Mo(110)-(2×1) with 0.5 ML of O in threefold hollow sites, C atom (bonded to O and Ru, and to 2 Mo of the surface) of intact adsorbed tricarbonyl(1,3-cyclohexadiene)ruthenium, areal coverage of 0.89 per square nanometer | r2SCAN+rVV10 (remark: at best metastable, as a reacted form is lower) | d_C-O 1.23 angstrom | d_C-Ru 1.97 angstrom | minimum C–Mo bond distance to the substrate 2.27 angstrom | d_max(C–Mo_surf) 2.33 angstrom | Δz above the uppermost heavy atom of the adsorbate-free surface 0.7 angstrom
low quartz (silica), Mg substitutional on Si next to a C substitutional on Si (Mg_Si–C_Si), defect charge -1, C1 point symmetry | DFT-r2SCAN | minimum C-O bond distance at the defect site 1.217 angstrom | total spin magnetic moment 1 μ_B
bare NiSi(010), in the setting Pnma, whose b is the shortest axis, C atom (bonded to O, and to Ni of the surface) of intact adsorbed CO, coverage 0.89 per nm² | r2SCAN+rVV10 (remark: the thin slab distorts; the surface is metastable, as it has a lower form) | d_C-O 1.14 angstrom | d(C–Ni_surf) 1.79 angstrom | Δz above the uppermost heavy atom of the adsorbate-free surface 2.0 angstrom
monoclinic hafnium oxide, Nb substitutional on Hf next to a C substitutional on O (Nb_Hf–C_O), defect charge +2, O site with CN = 3, C1 point symmetry | PBEsol at r2SCAN's lattice | d(C–O) at the defect 1.400 angstrom
bare Ru(0001), C atom (in C4O4W; bonded to O and W; one of 2 alike) of the adsorbed product of the step W(CO)5* → W(CO)4* + CO* (earlier: W(CO)6 dissociates at its bond to CO), coverage 0.99 per nm² | r2SCAN+rVV10 (remark: the product may have lower forms) | d_C-O 1.14 angstrom | d_C-W 2.02 angstrom | Δz above the uppermost heavy atom of the adsorbate-free surface 3.9 angstrom